First-principles data

r2SCAN ΔSCF on r2SCAN+rVV10 geometries gives a C atom (bonded to 3 H and Ga; one of 2 alike) of intact adsorbed GaMe3 on bare, unpassivated (100) TiN (coverage = 0.86/nm2) (remark: not checked against measurements; the hole is probably overscreened in this small cell) an E_B(C 1s) + Φ(adsorbate-free surface) − E_B(C 1s, C bonded to 3 H and Ga in gas-phase GaMe3) of -2.20 eV and a final-state (screening) part of the C 1s shift (relative to C bonded to 3 H and Ga in gaseous GaMe3, after adding the adsorbate-free surface's work function) of -2.03 eV.
r2SCAN-D4//ωB97X-D3(BJ) predicts that gaseous WFCl2⁻ (quintet, anion of: dichlorofluorotungsten) (remark: a ground state's spin is unsure) has a triplet–quintet electronic energy gap, E(triplet) − E(quintet) of 0.20 eV.
HSE06 on r2SCAN geometries gives an O atom (bonded to 1 In, 1 Ga and 1 Zn at 1.87 to 2.04 Å) in amorphous multicomponent oxide with In, Ga and Zn cations in a mole ratio of 4:2:3 (defect-free quenched configuration #6) (remark: such values missed their lab check; a learned potential made the glass) a C_Q (e²qQ/h) of ¹⁷O of 5.24 MHz.
rev-vdW-DF2 predicts that the band of the Ge-H stretch of GeH bonded to Ge and Si (one mode per cell) at the reacting site after the step GeH3* → GeH* + H2(g) (at the two atoms of one dimer (Ge-GeH3 and Ge-H)) on Si (001) (2×1 phase, H-capped elsewhere) (computational cell 2.4 nm² in area) (remark: not checked against measurements; the product may have lower forms) has a surface-normal component of the infrared intensity per cell of 13 km/mol.
harmonic transition-state theory on RPBE//rev-vdW-DF2 gives the reaction cyclo[C(CCH)CHCHCHCHCH]* → cyclo[C(CCH)CCHCHCHCH]* + H* on Mo(110) precovered with 10.7 O per nm² (slab area 1.12 × 10⁻¹⁴ cm² per cell) (remark: the layer rearranges into a higher form than its reference, and a lower one may exist; the layer has a lower arrangement that the search missed) a log10 of the forward rate constant in s⁻¹ at 200 °C of 0.6, a log10 of the forward rate constant in s⁻¹ at 300 °C of 2.8 and a log10 of the forward rate constant in s⁻¹ at 400 °C of 4.3.
r2SCAN gives a Zn atom (neighbours O at 1.91, 1.99, 2.06 and 2.18 Å; nearest metal Zn at 2.67 Å; 2.04 Å from the defect) at an O vacancy (charge +2; the missing O was bonded to 1 In, 2 Ga and 1 Zn; nearest metals Zn at 2.0 Å, In at 2.1 Å, Ga at 2.2 Å, Ga at 2.3 Å and In at 3.7 Å) in amorphous multicomponent oxide with In, Ga and Zn cations in a mole ratio of 3:1:2 (remark: such values missed their lab check; a learned potential made the glass; includes a lasting rearrangement of the glass) a ⁶⁷Zn quadrupole coupling constant (C_Q) of -27.3 MHz and an EFG asymmetry parameter η of 0.67.
HSE06 gives a Mg–C defect pair (Mg_Si–C_Si) in alpha-quartz SiO2 [P3_221, No. 154] (charge -1, spin 1/2, about C1 symmetry, nucleus: Mg with 4 O at 1.87 to 2.00 Å, part of the defect, 3.67 Å from the atom with the most spin) an e²qQ/h for ²⁵Mg of 12.6 MHz, an EFG asymmetry parameter η of 0.16 and a Voronoi spin population of the atom of 0.000 electrons.
PBEsol predicts that randomly placed Al atoms on Nb sites in Al3Nb [I4/mmm] (D022 structure, 12.0 per 100 lattice sites, or 48% of the Nb sites) (remark: a cell changed shape, which a film might not allow) has a typical Nb–Nb nearest-neighbor distance of 3.84 Å, a typical separation of Nb from its nearest Al neighbour of 2.74 Å and a typical Al–Al nearest-neighbor distance of 2.76 Å.
rev-vdW-DF2 predicts that Si substituting for one Rh atom 4.5 Å beneath the stepped Rh(211) surface (remark: this method missed its lab check on pure metals) has a substitutional formation energy E_form (Si supplied by solid silicon, Rh removed to solid rhodium) of -1.11 eV.
RPBE//rev-vdW-DF2 gives SiH2I on Ni-terminated δ-Ni2Si(100), indexed with b < a < c (remark: the same calculation in rev-vdW-DF2 missed its lab check; a pose with a barely broken bond is lower; some starts fell apart, so it may be short-lived) an E_f [SiH4(g)/HI(g)/H2(g) reference] of -2.10 eV.
optB88-vdW//rev-vdW-DF2 gives the dissociation step *CH2CH → *CH2 + *CH on the (10-15) facet of Ru (remark: the same calculation in rev-vdW-DF2 missed its lab check) an activation energy (E_a) relative to the adsorbed reactant state of 0.94 eV.
r2SCAN+rVV10//rev-vdW-DF2 gives Si-terminated MnP-type RhSi(011) with an adlayer of C2H4 (axes b < a < c) (slab area 1.58 × 10⁻¹⁴ cm² per cell) (remark: not checked against measurements; the surface itself rearranges; at best metastable in rev-vdW-DF2; a forced packing, past saturation) an average adsorption energy per adsorbate at a coverage of 6.9 nm⁻² (negative if bound) of -0.39 eV.
r2SCAN+rVV10//rev-vdW-DF2 gives Ti(CH3)Cl3(a) + H(a) → TiCl3(a) + CH4(a) on C54 TiSi2(111) (Si-terminated) (remark: this method puts whole depositions too far uphill) a ΔE of reaction with adsorbates at infinite separation of -0.42 eV.
scalar-relativistic r2SCAN predicts that the Si–Re pair (neutral atoms, isolated) (lowest state identified, spin-unrestricted SCF) has a S² expectation value at an internuclear distance of 2 Å of 3.87.
rev-vdW-DF2 gives the reaction W(CH3C(CH2)(CH3)N)* → W* + CH3C(CH2)(CH3)N* on W(110) (remark: the saddle is mainly another motion than the bond's breaking) a tungsten-carbon distance in the activated complex (bond being broken) of 2.58 Å, an imaginary frequency of the transition state (magnitude, rigid slab) of 73 1/cm, a net Bader charge on the adsorbate in the activated complex of -1.37 e and a ZPE correction to the forward barrier of 0.00 eV.
r2SCAN-D4//ωB97X-D3(BJ) predicts that the gas-phase dissociative electron attachment e⁻ + Ru(allyl)(CO) → Ru(CO) + allyl⁻ (remark: not checked against measurements) has a thermochemical onset at 0 K of 2.45 eV.
RPBE gives the Σ53 (6-41)[11-2] symmetric tilt grain boundary in fcc Al (remark: the same calculation in r2SCAN missed its lab check) a specific grain boundary energy of 0.455 J/m2.
ωB97M-V//ωB97X-D3(BJ) gives gaseous Ga(dmae) (name: (2-dimethylaminoethoxo)gallium) an energy change of the cation on relaxation from the neutral geometry of -0.43 eV.
LDA predicts that wurtzite Al0.67Sc0.33N with 16.7% Ga on the cation sublattice ((0001) film, ε_xx = ε_yy = -2%, single SQS cell (Al24Sc16Ga8N48)) (remark: not checked against measurements) has an a-axis lattice parameter of 3.184 Å and a c-axis lattice constant of 5.110 Å.
PBE0-D3(BJ)//ωB97X-D3(BJ) gives the gas-phase dissociative electron attachment e⁻ + Htriaz → (CH3)2CHNHNNC(CH3)2 + H⁻ (parent molecule: 1,3-diisopropyltriazene) (remark: not checked against measurements) a thermochemical onset at 0 K of 2.49 eV.
r2SCAN + a Boltzmann size-effect model gives CaF2-type PtGa2 (single-crystalline, (001) top surface, in-plane current with I ⟂ [110], specularity parameter p = 0 at all surfaces) (remark: not checked against measurements; its bulk resistivity comes from a calculation that missed its lab check) an electrical resistivity at T = 295 K for a square cross-section interconnect line with 5 nm width of 27.6 uOhm cm, an electrical resistivity at T = 295 K for a square cross-section interconnect line with 10 nm width of 18.7 uOhm cm and an electrical resistivity at T = 295 K for a square cross-section interconnect line with 20 nm width of 14.4 uOhm cm.
ωB97M-V/SMD//B3LYP-D4 predicts that the conversion of Si(CH3)2(OSiH3)2 and H3PO4 to Si(CH3)2(OSiH3)(OP(O)(OH)2) and SiH3(OH) in aqueous medium (in pure water, 1 M undissociated molecules, continuum solvation only) (remark: checked against only a few measurements) has a Gibbs free energy of reaction at 25 °C of 5.0 kJ mol⁻¹ and an electronic reaction energy of -4.1 kJ mol⁻¹.
DD-r2SCAN predicts that a P-for-Al substitution (P_Al) in w-AlN (most stable configuration of each charge state) (remark: not checked against measurements) has a trace of the relaxation volume tensor for q = -2, E_F at the VBM of 11.5 Å^3, a charge-state -2 relaxation volume, Fermi level pinned to the conduction band edge of -2.5 Å^3, a strain derivative of the defect formation energy, dE_f/dε, for biaxial tension in the (001) plane, q = -2, E_F at the VBM of -318 meV/%, a strain sensitivity of the defect formation energy under [100] uniaxial tensile stress, signed minimum over orientations (q = -2, Fermi level at VBM) of -149 meV/% and a max ∂E_form/∂ε for [100] uniaxial stress, tension positive, maximum taken over orientations, charge state q = -2, ε_F = VBM of -42 meV/%.
PW6B95-D3(BJ)//ωB97X-D3(BJ) predicts that the gas-phase reaction Hf(CH3O)3Cp + Si(NH2)4 → Hf(CH3O)2(NH2)Cp + Si(NH2)3(OCH3) (second reactant: a molecular model of an amino group; surface modeled: silicon nitride) (remark: not checked against measurements) has a molar reaction enthalpy Δ_rH at T = 298 K of 24.5 kJ mol⁻¹.
B2GP-PLYP-D3(BJ)//ωB97X-D3(BJ) predicts that the gas-phase dissociative electron attachment e⁻ + ZnMe2(OMe2) → ZnMe(OMe2) + CH3⁻ (remark: not checked against measurements) has a thermochemical onset at 0 K of 3.18 eV.
ωB97M-V/SMD//B3LYP-D4 gives H3O⁺-assisted cleavage of the Si–O bond by HF in water for the SiF3-OSi(OH)F2 cluster model of SiO2 (explicit solvation by 3 extra waters, 1 molar etchant in preassociated form, associative channel) (remark: this method missed its lab check) a maximum Gibbs energy rise from the reactants or any minimum to a later transition state at 25 °C of 40.4 kJ mol⁻¹ and a log10 of the per-bond transition state theory rate in s⁻¹ at 25 °C with 1 M preformed etchant complex of 5.7.
rev-vdW-DF2 gives BuPO3H2 adsorbed on bare β-Mo2N(001) (non-dissociative adsorption, θ = 0.69 nm⁻²) (remark: partly dissociated, with a bond stretched by over 18%; the surface is metastable, as it has a lower form; at best metastable, as a reacted form is lower in r2SCAN+rVV10) a shortest O(adsorbate)-Mo(surface) bond length of 2.06 Å.
scalar-relativistic r2SCAN gives the Si–Sr pair (neutral atoms, isolated) (state: lowest found, ratio: interaction energy / unscreened nuclear repulsion energy) (remark: not checked against measurements) a screening function of the repulsive pair potential at 0.5 Å of 0.0712, a screening function of the repulsive pair potential at 0.6 Å of 0.0481, a screening function of the repulsive pair potential at 0.7 Å of 0.0341, a screening function of the repulsive pair potential at 0.8 Å of 0.0254, a screening function of the repulsive pair potential at 0.9 Å of 0.0195 and a screening function of the repulsive pair potential at 1 Å of 0.0150.
r2SCAN-D4//ωB97X-D3(BJ) gives gaseous MoCpMe2⁺ (triplet, cation of: (cyclopentadienyl)dimethylmolybdenum) (remark: a ground state's spin is unsure) a singlet–triplet splitting ΔE_ST (singlet minus triplet, no ZPE) of 0.31 eV.
PBEsol predicts that tetragonal (P42/nmc) ZrO2 with La on 6.25% of the cation sites and compensating vacancies on 1.56% of the O sites, with the dopants filling adjacent cation planes in turn, normal to the polar phase's c axis (stress-free, Zr30La2O63 cell) (remark: not checked against measurements) has a shortest axis of the pseudocubic unit cell of 5.106 Å, a length of the middle pseudocubic axis of 5.111 Å and a long-axis lattice parameter of the pseudocubic cell of 5.180 Å.
HSE06 on r2SCAN+rVV10 geometries predicts that antipolar Pbca-HfO2 with 9.38% of the host cations replaced by cerium (no applied stress, one SQS realization with cell contents Hf29Ce3O64) (remark: not checked against measurements) has a calculated band gap E_g (counting any defect levels) of 4.07 eV.
r2SCAN + spin-orbit coupling + Boltzmann transport with a constant mean free path predicts that Lu2Ni3Si5 [Ibam] (r2SCAN structure, axes c < a < b) (remark: the same calculation in r2SCAN missed its lab check) has an effective carrier density derived from the magnitude of the averaged Hall coefficient at 295 K of 0.758 ×10²² cm⁻³ and a ratio of Hall mobility to mean free path (in nm) at 295 K of 3.54 cm²/(V s).